Simulation summary

tetragonal LaRu$_2$Sb$_2$ (space group P4/nmm), neutral missing ruthenium atom (v$_{Ru}$) (5-fold site), supercell size: 30 atoms / DFT-r2SCAN / mean density of states in a window of roughly ±0.4 eV centred on E$_F$: 0.570 states/eV per atom
tetragonal Ca$_4$SnP (space group P4/mmm) / DFT-HSE06 (remark: doubtful: it includes the strain energy of another functional's geometry) / heat of formation: -0.8 eV per atom
(101)-oriented tetragonal NbAu$_4$ surface (space group I4/m), d$_{slab}$ = 10.5 Å / DFT-PBEsol / work function: 5.2 eV
monoclinic InSbS (space group C2/m), isolated sheet, 2L / r2SCAN+D4 / electron affinity (EA): 3.7 eV